{"compound": "SnSi4Ge5", "space_group": "Cm", "system": "+3.6% biaxial strain in the (010) plane", "method": "GFN1-xTB (tight binding)", "mean atomic volume [Å^3/atom]": 25.1}